compound; symmetry; theory; remark; energy of formation [eV/atom]
Ce2Si7; #65; mBEEF; doubtful: it includes the strain energy of another functional's geometry; -0.20
Ga4AlP3As2; R3m; PBEsol; -; -0.39